Computed values

| compound | space group | method | result |
|---|---|---|---|
| La3PN | P21/m | r2SCAN+rVV10 | mean Bader basin volume (La) 32.5 Å³; mean Bader basin volume (P) 33.7 Å³; mean Bader basin volume (N) 19.7 Å³ |
| Tb5Ge3B | P63/mcm | DFT (r2SCAN) | electrons per atom (filled shells, Tb 5d) 2.0; band centre from the Fermi level (filled shells, Tb 5d) -2.01 eV; electrons per atom (filled shells, Ge 4s) 1.4; band centre from the Fermi level (filled shells, Ge 4s) -8.08 eV; electrons per atom (filled shells, Ge 4p) 3.1; band centre from the Fermi level (filled shells, Ge 4p) -1.85 eV |